First-principles data

With DFT (r2SCAN), we obtain for a random mixed crystal of ScₓBi₁₋ₓVO₄ (x = 0.75) in I4₁/amd an average nearest-neighbor distance d(Sc–O) of 2.26 angstrom and an average nearest-neighbor distance d(Bi–O) of 2.41 angstrom.

Calculations on a random mixed crystal of Cu₃AsS₃Se in I4̄2m with DFT (r2SCAN) yield an average nearest-neighbor distance d(Cu–S) of 2.28 angstrom, an average nearest-neighbor distance d(Cu–Se) of 2.40 angstrom, an average nearest-neighbor distance d(As–S) of 2.28 angstrom and an average nearest-neighbor distance d(As–Se) of 2.40 angstrom.

Calculations on a random alloy of Ta0.75Hf0.25Al3 in I4/mmm with DFT (r2SCAN) yield an average nearest-neighbor distance d(Ta–Al) of 2.83 angstrom and an average nearest-neighbor distance d(Hf–Al) of 2.85 angstrom.

Calculations on a random mixed crystal of BP₁₋ₓAsₓ (x = 0.754) in F4̄3m with DFT (r2SCAN) yield an average nearest-neighbor distance d(B–P) of 1.99 angstrom and an average nearest-neighbor distance d(B–As) of 2.06 angstrom.

With DFT (r2SCAN), we obtain for a random mixed crystal of (InₓGd₁₋ₓ)₂O₃ (x = 0.625) in Ia3̄ an average nearest-neighbor distance d(In–O) of 2.21 angstrom and an average nearest-neighbor distance d(Gd–O) of 2.30 angstrom.

Calculations on a random mixed crystal of (VₓSb₁₋ₓ)₂O₅ (x = 0.25) in C2/c with DFT (r2SCAN) yield an average nearest-neighbor distance d(V–O) of 1.93 angstrom and an average nearest-neighbor distance d(Sb–O) of 1.99 angstrom.

With DFT (r2SCAN), we obtain for a random mixed crystal of YVₓP₁₋ₓO₄ (x = 0.75) in I4₁/amd an average nearest-neighbor distance d(V–O) of 1.70 angstrom and an average nearest-neighbor distance d(P–O) of 1.55 angstrom.

Calculations on a random mixed crystal of Cu₂ZnSi₀.₇₅Ge₀.₂₅Te₄ in I4̄2m with r²SCAN+rVV10 yield an average nearest-neighbor distance d(Si–Te) of 2.55 angstrom and an average nearest-neighbor distance d(Ge–Te) of 2.63 angstrom.

With r²SCAN+rVV10, we obtain for a random mixed crystal of AgIn(Te₁₋ₓSeₓ)₂ (x = 0.625) in I4̄2d an average nearest-neighbor distance d(Ag–Te) of 2.77 angstrom, an average nearest-neighbor distance d(Ag–Se) of 2.65 angstrom, an average nearest-neighbor distance d(In–Te) of 2.78 angstrom and an average nearest-neighbor distance d(In–Se) of 2.61 angstrom.

With DFT (r2SCAN), we obtain for a random mixed crystal of PtCu₂.₂₅Fe₀.₇₅ in Pm3̄m an average nearest-neighbor distance d(Pt–Cu) of 2.62 angstrom, an average nearest-neighbor distance d(Pt–Fe) of 2.61 angstrom, an average Cu–Cu nearest-neighbor distance of 2.61 angstrom, an average nearest-neighbor distance d(Cu–Fe) of 2.64 angstrom and an average Fe–Fe nearest-neighbor distance of 2.61 angstrom.

Calculations on a random mixed crystal of ScₓMo₁₋ₓN (x = 0.938) in Fm3̄m with DFT (r2SCAN) yield an average nearest-neighbor distance d(Sc–N) of 2.24 angstrom and an average nearest-neighbor distance d(Mo–N) of 2.22 angstrom.

Calculations on a random alloy of CaCu0.5Au1.5Si2 in I4/mmm with DFT (r2SCAN) yield an average nearest-neighbor distance d(Cu–Si) of 2.46 angstrom and an average nearest-neighbor distance d(Au–Si) of 2.54 angstrom.